Formula  Space group  System  Functional  Remark  Result
β-Si3N4(0001) surface terminated with 6.0 NH2 and 6.0 NH per nm²  -  band of the symmetric N-H stretch of weakly hydrogen-bonded NH2 bonded to Si (one mode per cell) at the reacting site after the step N-H* + SiH3(NiPr2) → N-SiH3* + HNiPr2, simulation cell of 1.5 nm²  DFT-PBEsol  not checked against measurements; the product may have lower forms  infrared intensity (per cell, field normal to the surface) 0.4 km/mol
cubic In2O3  -  Ca substitutional on In, charge +1, spin 1, on the In site with 6 O at a mean 2.18 Å, about Ci symmetry, nucleus: O with 2 In at 2.15 to 2.23 Å and 1 Ca at 2.37 Å, with the most spin, mean of 2 alike  DFT-HSE06  a lower, rearranged state exists  isotropic ¹⁷O hyperfine coupling a -19.9 MHz; axial ¹⁷O hyperfine coupling b (A∥ = a + 2b) -56.9 MHz; quadrupole coupling eQVzz/h of ¹⁷O -13.4 MHz; field-gradient asymmetry η 0.30; net spin on the atom (in its Voronoi cell) 0.757 electrons; net s spin on the atom (in its PAW sphere) 0.011 electrons
L12 Pd3Sc  -  -  RPBE + Boltzmann transport  the same calculation in r2SCAN missed its lab check  phonon-limited resistivity at 295 K 12.5 μΩ cm; phonon-limited resistivity at 373 K 15.6 μΩ cm; phonon-limited resistivity at 673 K 25.6 μΩ cm
monoclinic HfO2  -  interstitial Ni atom  DFT-HSE06  a lower state may be missing; less sure for a partly filled d or f shell; the host's gap may be too narrow; this method missed its lab check  transition level above valence band (+3/+2) 0.44 eV; transition level below conduction band (+3/+2) 5.25 eV; transition level above valence band (+2/+1) 2.70 eV; transition level below conduction band (+2/+1) 2.99 eV; transition level above valence band (+1/0) 4.55 eV; transition level below conduction band (+1/0) 1.14 eV
SiHOC(CH3)(CHC(CH3)(O)) adsorbed on Ir(111)  -  -  RPBE//rev-vdW-DF2  the same calculation in rev-vdW-DF2 missed its lab check  formation energy (against CH4(g), H2O(g), SiH4(g) and H2(g)) 4.78 eV
amorphous In-Ga oxide (In:Ga = 1:2)  -  In atom (neighbours O at 2.08, 2.09, 2.13, 2.20, 2.25 and 2.55 Å; nearest metal Ga at 2.98 Å; 4.0 Å from the defect) at an O vacancy (charge +1; the missing O was bonded to 1 In and 3 Ga; nearest metals Ga at 2.1 Å, In at 2.1 Å, Ga at 2.2 Å, Ga at 2.4 Å and Ga at 3.2 Å)  DFT-r2SCAN  not checked against measurements; a learned potential made the glass; it may ionize in a larger cell; this method's Ga and In couplings were 30 to 70% too small in two measured radicals; the isotropic part lacks core polarization; this form is never the stable one in HSE06  isotropic ¹¹⁵In hyperfine coupling 89.3 MHz; principal ¹¹⁵In hyperfine value (smallest in size) 88.7 MHz; principal ¹¹⁵In hyperfine value (middle in size) 88.8 MHz; principal ¹¹⁵In hyperfine value (largest in size) 90.5 MHz
CH2OH adsorbed on O-precovered Ru(0001) with 3.9 O atoms per nm²  -  A = 1.02 nm²  rev-vdW-DF2  this method missed its lab check on clean surfaces  formation energy (against CH4(g), H2O(g) and H2(g)) 0.96 eV; change in adsorption energy from the clean surface (positive if weaker) 0.18 eV
Si(100)-(2×1), with one OH and one H on each dimer, and every OH on the same side of the row  -  reaction O-H* + ZrCl4 → O-ZrCl3* + HCl (first ligand exchange), 1.18 nm² cell  r2SCAN+rVV10  its k-points omit Γ, so the gap may be too wide  highest occupied level of the slab (before the step, relative to vacuum) -4.94 eV; lowest unoccupied level of the slab (before the step, relative to vacuum) -3.39 eV; highest occupied level of the slab (after the step, with any gaseous product gone, relative to vacuum) -5.98 eV
stack of orthorhombic Hf0.5Zr0.5O2 between W(001) electrodes with 6.0 more O per nm²  -  interface no. 1  DFT-r2SCAN  one small model of the interface; the same calculation in HSE06 failed its lab check on electron barriers  hole barrier from the Fermi level to the oxide's VBM 3.21 eV
La/W co-doped tetragonal HfO2 (P42/nmc) with 12.5% La and 6.25% W on the cation sites  -  no applied stress, one SQS realization with cell contents Hf26La4W2O64  DFT (LDA)  not checked against measurements; the tetragonal cell is distorted, and is tetragonal only on average  mean optical permittivity 5.25
*SiBr2Cl2 → *SiBrCl2 + *Br on t-MoSi2(112) (tetragonal phase, Si-terminated)  -  -  r2SCAN+rVV10//rev-vdW-DF2  the same calculation in rev-vdW-DF2 missed its lab check  activation barrier from the adsorbed reactant 0.54 eV; energy of the transition state relative to the gas-phase reactant 0.03 eV
AlAs  F-43m  three-layer twin on (111), two interfaces together, periodic repeat of 59 Å  HSE06 on r2SCAN geometries  not checked against measurements  theoretical band gap without the fault 2.088 eV
gaseous W(CO)2⁻  -  doublet, anion of: dicarbonyltungsten  ωB97X-D3(BJ)  -  Hirshfeld charge on the W atom -0.30 e; Hirshfeld charge on each carbonyl ligand -0.35 e; Hirshfeld spin population on the W atom 0.72; Hirshfeld spin population on each carbonyl ligand 0.14
wurtzite ZnO  P63mc  interstitial Ar  DFT-HSE06  a lower state may be missing; the carriers may be the host's own; this method missed its lab check  highest stable charge 1 e; lowest stable charge 0.00 e
β-Ga2O3  -  Cr substitutional on Ga, charge 0, spin 3/2, on the Ga site with 6 O at a mean 2.00 Å, about Cs symmetry, nucleus: O with 2 Ga at 1.83 Å and 1 Cr at 1.96 Å, 1.96 Å from the atom with the most spin  r2SCAN on HSE06 geometries  -  quadrupole coupling eQVzz/h of ¹⁷O 6.25 MHz; net spin on the atom (in its Voronoi cell) 0.036 electrons
TiZrPb2O6  R3m  interstitial W atom  DFT-r2SCAN  the spin is unsure; a lower state may be missing  unpaired electrons (charge +6) 0.0; unpaired electrons (charge +2) 4; unpaired electrons (charge +1) 3; unpaired electrons (charge 0) 2; unpaired electrons (charge -1) 1; unpaired electrons (charge -2) 0.0
(100) facet of CoSi, Co/Si-terminated, with adsorbed NH2  -  A = 1.17 nm²  rev-vdW-DF2  -  work function (0.9 per nm²) 4.36 eV; mean Bader charge per adsorbate (0.9 per nm²) -0.65 e; work function (3.4 per nm²) 3.37 eV; mean Bader charge per adsorbate (3.4 per nm²) -0.68 e; work function (5.1 per nm²) 2.93 eV; mean Bader charge per adsorbate (5.1 per nm²) -0.69 e
amorphous oxide of In and Ga in the atomic ratio 1:1  -  O atom (bonded to 3 In and 1 Ga; 3.14 Å from the defect) at an O vacancy (charge +2; the missing O was bonded to 2 In and 1 Ga; nearest metals In at 2.2 Å, In at 2.2 Å, Ga at 2.3 Å, Ga at 3.5 Å and Ga at 3.5 Å)  DFT-r2SCAN  such values missed their lab check; a learned potential made the glass  quadrupole coupling C_Q of ¹⁷O 3.22 MHz; field-gradient asymmetry η 0.38
pseudomorphic Ir on W(100)  -  2 monolayers  r2SCAN+rVV10  the slab's magnetism may be an artefact  work function 4.94 eV; shortest distance from the first layer to substrate W 2.57 Å; Bader charge per atom of the first layer -0.58 e; magnitude of the top layer's Hirshfeld spin moment per atom 0.02 μB; top layer's d-band centre relative to the Fermi level -1.78 eV
lanthanum-doped tetragonal HfO2 (space group P42/nmc) with La on 12.5% of its cation sites and compensating vacancies on 3.12% of its O sites  -  coherent with the (001) plane of the polar phase at -2% biaxial strain, in its own most stable orientation, one SQS supercell (Hf28La4O62)  DFT-PBEsol  not checked against measurements; the tetragonal cell is distorted, and is tetragonal only on average  shortest edge of the pseudocubic cell 4.989 Å; middle edge of the pseudocubic cell 5.156 Å; longest edge of the pseudocubic cell 5.242 Å
AlCo  Pm-3m  B hopping between interstitial positions  RPBE + harmonic transition-state theory on rescaled r2SCAN geometries and vibrations  not checked against measurements; run without spin, though r2SCAN would give the crystal moments; most of the impurity would be trapped at vacancies, so a measured diffusivity would be lower  log10 of the diffusivity in m²/s (100 °C) -14.8; log10 of the diffusivity in m²/s (400 °C) -11.0; log10 of the diffusivity in m²/s (800 °C) -9.3; activation energy of diffusion (Arrhenius slope at 400 °C) 0.62 eV; log10 of the diffusion prefactor D0 in m²/s (400 °C) -6.3
AlH2(C5H7O2) at the Al/Ir-terminated IrAl (110) surface  -  acac: acetylacetonate  rev-vdW-DF2  a bond is so stretched that an adsorbate may be little more than its pieces  Al-H bond length within the adsorbate 1.98 Å
pristine TiN(100)  -  bis(ethylbenzene)molybdenum adsorbed on a full inhibitor layer of acetic acid (bound by AcOH → C2H3O2* + ½ H2; 5.6 per nm²), less one molecule per cell,, supercell area of 1.78 nm²  transition-state theory on optB88-vdW//r2SCAN+rVV10  not checked against measurements; with estimated vibrations  Arrhenius activation energy of molecular desorption (250 °C) 1.17 eV; log10 of the rate constant of molecular desorption in s⁻¹ (150 °C) 4.5; log10 of the rate constant of molecular desorption in s⁻¹ (250 °C) 7.2; log10 of the rate constant of molecular desorption in s⁻¹ (350 °C) 8.9
gas-phase reaction B(SiCl3)Cl2 → BCl2 + SiCl3  -  -  PBE0-D3(BJ)  -  B-Si distance to the leaving ligand in the reactant 2.015 Å; total Wiberg-Mayer bond order to the leaving ligand 0.86; relaxed force constant of the bond that breaks 221 N/m; Bader charge on the leaving ligand in the reactant 0.51 e; electronic dissociation energy to unrelaxed fragments 357 kJ/mol